Calculated properties

- manganese iron hafnium silicide (MnFeHfSi2) [I-4m2, no. 119], (100) face, 7.4 Å thick layer: DFT (r2SCAN) magnetic moment 1.0 μB per atom